Simulation summary

compound, space group, system, theory, remark, highest-frequency Γ mode without LO–TO splitting [cm⁻¹]
cubic AlLaO3, "Pm-3m, #221", "(001)-plane biaxial strain: +2.4%, cell clamped out of plane", PBEsol, without LO-TO splitting, 669
CdCl2-type Cl2Ni, -, -, LDA, without LO-TO splitting, 281